Simulation summary

Task: estimate the rev-vdW-DF2 result for SiH3SiH2 adsorbed on Si-terminated tetragonal MoSi2(112) precovered with 3.6 (Cp) per nm² (slab cell with a surface area of 1.65 nm²) (remark: the search may have missed a lower arrangement of the layer).
Answer: net atoms-in-molecules (AIM) charge of the adsorbate -0.02 e, adsorption-induced work function change 0.08 eV and wavenumber of the stiffest harmonic adsorbate mode 2238 1/cm

Q: What does r²SCAN give for polar orthorhombic (Pca21) Hf0.5Zr0.5O2 with Be on 3.12% of the cation sites and compensating vacancies on 1.56% of the O sites ((111) film at 0% biaxial strain, one quasi-random Zr16Hf15BeO63 cell, uniform polarization reversal through the tetragonal structure) (remark: not checked against measurements; the tetragonal structure is distorted)?
A: The ferroelectric switching barrier is 43.1 meV per formula unit, the energy of the switched state referenced to the as-built state, dopants staying on the same sites is 18.7 meV per formula unit and the P_s along c (ΔP/2) is 44.9 μC cm⁻².

Task: estimate the RPBE//r2SCAN+rVV10 result for the etch step Cl2(g) → 2 Cl (near the surface, with no covalent bond to it), with none of the surface's bonds parted (the first reaction of Cl2 near the C-C dimer bond of (*C)2(*CH)CH) on diamond(100)-(2×1):H, one H on each dimer atom (1.01 nm² slab cell) (remark: not checked against measurements).
Answer: binding energy of the reactant on the surface before reaction (negative if bound) 0.11 eV

Task: estimate the rev-vdW-DF2 result for the reaction HCHO* → HCO* + H* on Rh(111) precovered with 1.9 (MeCp) per nm² (1.57 nm² cell) (remark: not checked against measurements).
Answer: Δ_rE for separately adsorbed species -0.57 eV

Task: estimate the optB88-vdW//rev-vdW-DF2 result for Cu(P(CH3)3)* -> Cu* + P(CH3)3* on θ-CuAl2(101), Al/Cu terminated (remark: the same calculation in rev-vdW-DF2 missed its lab check).
Answer: forward barrier E_a,fwd, referenced to the adsorbed reactant 0.70 eV

Q: What does r²SCAN give for the complex formed by an oxygen-on-carbon substitution and an oxygen-on-carbon substitution in 4H-SiC (4H polytype, charge -1, C1 symmetry, atom: the defect's O with the shorter distance to its nearest Si, with 3 Si as neighbours)?
A: The on-site force constant along the stiffest axis (all other atoms fixed) is 33.1 eV/Å², the on-site force constant along the intermediate principal axis (all other atoms fixed) is 15.6 eV/Å² and the on-site force constant along the softest direction (all other atoms fixed) is 6.51 eV/Å².

Q: What does optB88-vdW//rev-vdW-DF2 give for Al(CH3CH(CH2)CH3)3 adsorbed on Al-terminated RuAl(100) precovered with 1.2 chd per nm² (1.61 nm² cell, chd: 1,3-cyclohexadiene) (remark: the same calculation in rev-vdW-DF2 missed its lab check on clean surfaces; it binds differently on the clean surface)?
A: The coverage-induced change in adsorption energy from the clean surface (positive if weaker) is 0.45 eV.

Task: estimate the optB86b-vdW on r2SCAN geometries result for V migration by the interstitial mechanism in TiAlN2 [I41/amd] (an ordered alloy) (remark: not checked against measurements; a lower, disordered structure isn't counted).
Answer: migration energy along [001] 0.75 eV, migration energy for three-dimensional diffusion 0.89 eV and dissolution energy of V at the rate-limiting saddle point (reference: bulk vanadium) 8.72 eV

Task: estimate the RPBE on rescaled r2SCAN geometries result for a suspended (10-10)-oriented film, 0.44 nm in thickness, of Al3Pt2 [P-3m1, No. 164] (4 atomic layers, symmetric Al termination) (remark: not checked against measurements).
Answer: E − E_bulk per atom (0 K, μ of excess atoms set to that of metallic Al) 0.527 eV/atom and excess energy per unit nominal surface area at 0 K with metallic aluminum as the reference for surplus atoms 1.13 J m-2

Task: estimate the B3LYP-D4/C-PCM with 12 explicit outer waters result for [CuI2(H2O)2]⁻ in aqueous solution (singlet, tetrahedral structure).
Answer: Cu–I bond length (avg.) 2.649 Å, mean Cu–O(H2O) bond length 2.220 Å, number of hydrogen bonds accepted from the solute by outer-shell water molecules 4 and total number of HBs accepted from the outer solvating waters 7

Task: estimate the RPBE//r2SCAN+rVV10 result for the etch step (*O)SiF3 + COF2(g) → *OCOF + SiF4(g) (COF2 breaking the last Si-O back bond; once the site has reacted with 2 HF) on a-SiO2 with 4.1 F atoms/nm² (Si center with bond distances of 1.56, 1.57 and 1.57 Å to F and 1.60 Å to O before reaction, 1.60 Å bond cleaved, 1.45 nm² simulation cell) (remark: not checked against measurements; a better way to the gas may need less; one patch of a glass that a learned potential made; one site of one small amorphous model; the surface is metastable, as it has a lower form).
Answer: E_des of the gaseous product -0.21 eV

Q: What does LDA on r2SCAN+rVV10 geometries give for a free-standing (010) slab of polar orthorhombic (Pca21) Hf0.5Zr0.5O2 with 6 cation layers (polar axis c, Hf and Zr in alternate planes, 2×1 cell, bare, doped with 2 La for Hf and 1 O vacancy per 53 Å² cell, dopants in the second cation layer) (remark: the same calculation in r2SCAN+rVV10 missed its lab check; includes a move of the O vacancy to the surface; the doped film is only metastable with the dopants in the middle)?
A: The segregation energy relative to the film center (negative if favorable) is 0.036 eV per La.